hcp Ru (10-12)[1-210] symmetric tilt grain boundary containing In, solute concentration at the boundary of 1 atom/0.69 nm² / RPBE (remark: the same calculation in r2SCAN missed its lab check) / energy change on moving the solute from a substitutional site in bulk Ru to the most stable segregation site: -0.67 eV
OH-terminated amorphous HfO2 (6.7 nm⁻² initially) after OH-to-Cl exchange of 5.0 nm⁻², removal of one surface atom as HfCl4(g), surface area of 1.20 nm² per cell / r2SCAN+rVV10 (remark: not checked against measurements; a rebuilt layer, which a real surface needn't reach; an upper bound; one patch of a glass that a learned potential made) / lowest-energy removal cost among the sites examined, any ligands taken off the surface: 7.39 eV